At the r²SCAN level, an O atom (bonded to 2 In, 1 Ga and 1 Zn; 2.97 Å from the defect) at an O vacancy holding two H (charge +2; as one H on metal and a hydroxyl; the missing O was bonded to 2 In and 1 Ga; nearest metals Ga at 1.8 Å, In at 2.3 Å, In at 2.4 Å, Ga at 3.2 Å and In at 3.4 Å) in InGaZnO4 (amorphous, low density, 5.24 g/cm³) (remark: not checked against measurements; a learned potential made the glass; without the cell's charged background, about 0.2 eV higher per unit of positive charge; with the core hole its sign may differ) shows a ΔEB(O 1s, initial state) with respect to the pristine-film O average of 0.61 eV and an initial-state O 1s core-level binding energy shift relative to the same atom in the defect-free structure of 0.09 eV.